Formula & System & Theory & Remark & Quadrupole coupling C_Q of ¹⁷O [MHz] \\
\hline
non-crystalline InGaZnO$_{4}$ formed by cooling at 3 kelvin per picosecond & O atom (bonded to 1 In, 1 Ga and 1 Zn; 3.97 Å from the defect) at an O vacancy holding one H (charge -1; as H on metal; the missing O was bonded to 2 In and 1 Zn; nearest metals In at 1.8 Å, In at 1.8 Å, Zn at 2.0 Å, Ga at 3.0 Å and Ga at 3.4 Å) & HSE06 on r2SCAN geometries & such values missed their lab check; a learned potential made the glass; metals trap two of the electrons, and in HSE06 such forms are almost never as stable as charge +1 & 4.98 \\